Calculated properties

[PBEsol+U] VAlF₅ (001) (Immm), 3.8 Å slab (remark: doubtful: it includes the strain energy of another functional's geometry): surface energy = 1.20 J/m²